Calculated properties

crystal, case, theory, remark, "infrared intensity I⊥ (per cell, field perpendicular to the surface plane) [km/mol]"
hydroxylated (101) face of α-cristobalite SiO₂ with 4.9 OH nm⁻² present as single silanols, "band of the antisymmetric C-H stretch of CH2 bonded to C and O (3 modes per cell) at the reacting site after the step O-H* + Hf(OEt)4 → O-Hf(OEt)3* + EtOH, 1.6 nm² cell", r2SCAN+rVV10, not checked against measurements; the product may have lower forms, 9.7